ThOHCl in R-3m by vdW-DF2 (remark: doubtful) → electron effective mass m* 4.37 m0
magnesium mercury telluride (MgHg6Te7) in R3m, #160, -0.8% [0001] uniaxial strain by GGA-PBEsol (remark: without LO-TO splitting) → highest-frequency Γ mode without LO–TO splitting 255 cm-1
Mg-W-Cu compound Mg2WCu3 in P4/mmm, #123 by HSE → computed energy gap 0.0 eV
Hg5MnSe2Te4 in P3m1 by r²SCAN (remark: not the ground state) → N(E) within ~0.4 eV of EF 0.060 states/eV per atom, electron spin polarization in an energy window around EF 35.59 %, maximum local spin moment 4.548 μB
Cd-Y-Ag compound CdY2Ag in P4/mmm, #123 by HSE → N(E) within ~0.2 eV of EF 0.601 states/eV per atom, ⟨vF⟩ 5.094 10⁵ m/s
barium vanadium oxide (Ba2VO4) in I4/mmm, #139, +3% equibiaxial strain in (100) by HSE → lowest zone-center optical phonon frequency (negative if imaginary) -197.1 cm-1
B3 aluminium antimonide, sheared by +1.5% between the [110] and [001] axes by HSE → lowest zone-center optical phonon frequency (negative if imaginary) 317.5 cm-1
ordered Mg0.5Hg0.25Zn0.25Te in Pmm2, #25, +1.6% equibiaxial strain in (100) by GGA-PBEsol → cell volume per atom 33 Å³ per atom